Computed values

hafnium(IV) oxide (#29), oxygen–hafnium divacancy, charge -3, spin 1/2, on the O site with 3 Hf at a mean 2.10 Å, about C1 symmetry, nucleus: O with 4 Hf at 2.07 to 2.25 Å, 5.41 Å from the atom with the most spin by PBEsol on HSE06 geometries (remark: the electron may be partly the host's own) -> Fermi contact hyperfine coupling a_iso of ¹⁷O -15.4 MHz, axial component of the ¹⁷O hyperfine tensor, (A∥ − A_iso)/2 -1.90 MHz, quadrupolar coupling constant χ of oxygen-17 -1.20 MHz, ∫(ρ↑ − ρ↓) dV over the atom's Voronoi cell 0.015 electrons
α-quartz SiO2 (P3221), interstitial F next to interstitial F, charge -1, spin 1/2, about C1 symmetry, nucleus: O with 2 Si at 1.63 to 1.75 Å, 2.25 Å from the atom with the most spin by DD-PBE0 on HSE06 geometries (remark: this charge is never the stable one; HSE06, which gave the structure, may spread the hole too far) -> Fermi contact hyperfine coupling a_iso of ¹⁷O -54.5 MHz, axial component of the ¹⁷O hyperfine tensor, (A∥ − A_iso)/2 -51.5 MHz, quadrupolar coupling constant χ of oxygen-17 5.41 MHz, ∫(ρ↑ − ρ↓) dV over the atom's Voronoi cell 0.303 electrons
baddeleyite (zirconium(IV) oxide), aluminum-on-zirconium substitution, charge +1, spin 1, about C1 symmetry, nucleus: O with 1 Al at 2.00 Å and 3 Zr at 2.13 to 2.36 Å, 2.89 Å from the atom with the most spin by PBEsol on HSE06 geometries (remark: a lower, rearranged state exists) -> Fermi contact hyperfine coupling a_iso of ¹⁷O -1.24 MHz, axial component of the ¹⁷O hyperfine tensor, (A∥ − A_iso)/2 -2.81 MHz, quadrupolar coupling constant χ of oxygen-17 -0.95 MHz, ∫(ρ↑ − ρ↓) dV over the atom's Voronoi cell 0.054 electrons
zinc monoxide, tin-on-zinc substitution, charge +1, spin 1/2, about C3v symmetry, nucleus: O with 4 Zn at 1.96 to 1.99 Å, 3.79 Å from the atom with the most spin, mean of 9 alike by HSE06 hybrid DFT (remark: probably depends on the cell's size) -> Fermi contact hyperfine coupling a_iso of ¹⁷O -18.6 MHz, axial component of the ¹⁷O hyperfine tensor, (A∥ − A_iso)/2 -0.82 MHz, quadrupolar coupling constant χ of oxygen-17 -0.37 MHz, asymmetry parameter η 0.18, ∫(ρ↑ − ρ↓) dV over the atom's Voronoi cell 0.008 electrons, s-orbital spin population in the atom's PAW sphere 0.002 electrons
alpha-aluminum(III) oxide, nitrogen interstitial, charge +1, spin 1, about C1 symmetry, nucleus: O with 4 Al at 1.85 to 2.00 Å, 2.34 Å from the atom with the most spin by HSE06 hybrid DFT (remark: a lower, rearranged state exists; the ground state is unsure) -> Fermi contact hyperfine coupling a_iso of ¹⁷O -8.02 MHz, axial component of the ¹⁷O hyperfine tensor, (A∥ − A_iso)/2 -4.02 MHz, quadrupolar coupling constant χ of oxygen-17 2.08 MHz, asymmetry parameter η 0.56, ∫(ρ↑ − ρ↓) dV over the atom's Voronoi cell 0.043 electrons, s-orbital spin population in the atom's PAW sphere 0.002 electrons
hafnium zirconate (#7), copper-on-hafnium substitution, polar orthorhombic phase, Hf and Zr in alternate (001) planes, charge +1, spin 2, about C1 symmetry, nucleus: O with 1 Cu at 1.95 Å, 1 Hf at 2.13 Å and 2 Zr at 2.15 to 2.28 Å, 1.95 Å from the atom with the most spin by r²SCAN on HSE06 geometries (remark: this charge is never the stable one; a lower, rearranged state exists; in a test radical the isotropic part was over 25% off the all-electron value) -> Fermi contact hyperfine coupling a_iso of ¹⁷O -15.8 MHz, axial component of the ¹⁷O hyperfine tensor, (A∥ − A_iso)/2 -8.81 MHz
sinoite (disilicon dinitride oxide), hydrogen interstitial next to a nitrogen-on-oxygen antisite defect, charge +1, spin 1/2, about Cs symmetry, nucleus: O with 2 Si at 1.61 to 1.63 Å, 4.97 Å from the atom with the most spin, mean of 2 alike by PBEsol on HSE06 geometries -> Fermi contact hyperfine coupling a_iso of ¹⁷O -3.25 MHz, axial component of the ¹⁷O hyperfine tensor, (A∥ − A_iso)/2 -1.69 MHz, quadrupolar coupling constant χ of oxygen-17 -4.89 MHz, ∫(ρ↑ − ρ↓) dV over the atom's Voronoi cell 0.010 electrons
indium gallium zinc oxide (#10), zinc-on-indium antisite defect, Ga and Zn ordered in rows, charge 0, spin 1/2, on the In site with 6 O at a mean 2.19 Å, about C2h symmetry, nucleus: O with 2 Ga at 1.90 Å and 1 Zn at 2.00 Å, 3.01 Å from the atom with the most spin, mean of 4 alike by PBEsol on HSE06 geometries -> Fermi contact hyperfine coupling a_iso of ¹⁷O -1.19 MHz, axial component of the ¹⁷O hyperfine tensor, (A∥ − A_iso)/2 -3.79 MHz, quadrupolar coupling constant χ of oxygen-17 4.89 MHz, ∫(ρ↑ − ρ↓) dV over the atom's Voronoi cell 0.023 electrons
anatase titanium(IV) oxide, yttrium-on-titanium substitution, charge +1, spin 1, about D2d symmetry, nucleus: O with 2 Ti at 2.13 to 2.14 Å and 1 Y at 2.33 Å, with the most spin, mean of 2 alike by PBEsol on HSE06 geometries (remark: a lower, rearranged state exists) -> Fermi contact hyperfine coupling a_iso of ¹⁷O -13.1 MHz, axial component of the ¹⁷O hyperfine tensor, (A∥ − A_iso)/2 -51.8 MHz, quadrupolar coupling constant χ of oxygen-17 -11.0 MHz, ∫(ρ↑ − ρ↓) dV over the atom's Voronoi cell 0.719 electrons
zircon-type hafnium(IV) silicate, silicon vacancy, charge -2, spin 1, about C2 symmetry, nucleus: O with 2 Hf at 1.93 to 1.98 Å, 2.58 Å from the atom with the most spin, mean of 2 alike by DD-PBE0 on HSE06 geometries (remark: this charge is never the stable one) -> Fermi contact hyperfine coupling a_iso of ¹⁷O -7.47 MHz, axial component of the ¹⁷O hyperfine tensor, (A∥ − A_iso)/2 -1.99 MHz, quadrupolar coupling constant χ of oxygen-17 1.78 MHz, ∫(ρ↑ − ρ↓) dV over the atom's Voronoi cell 0.030 electrons
bixbyite diindium trioxide (#206), oxygen–indium divacancy, charge 0, spin 1/2, on the In site with 6 O at a mean 2.19 Å, about C1 symmetry, nucleus: O with 3 In at 2.11 to 2.13 Å, 2.99 Å from the atom with the most spin by r²SCAN on HSE06 geometries (remark: this charge is never the stable one; in a test radical the isotropic part was over 25% off the all-electron value) -> Fermi contact hyperfine coupling a_iso of ¹⁷O -8.85 MHz, axial component of the ¹⁷O hyperfine tensor, (A∥ − A_iso)/2 -8.69 MHz